Calculated properties

α-cristobalite SiO2(101) with 4.9 Si-CH3 per nm², recoil ejection of CH3 from the surface, CH3 launched as a whole along the outward normal, its C having 1 bond to surface Si and lying 0.70 Å below the outermost atom, 1.63 nm² surface cell, T = 0 K by DFT (r2SCAN) → C–Si bond length to the surface before the recoil 1.84 Å, mean C-H bond length within the group (before the kick) 1.09 Å, sum of Bader charges over the group's atoms prior to recoil -0.68 e, q(C) of the kicked atom (Bader partitioning, before recoil) -0.81 e, mean Bader charge on the bonded Si neighbors before the kick 3.12 e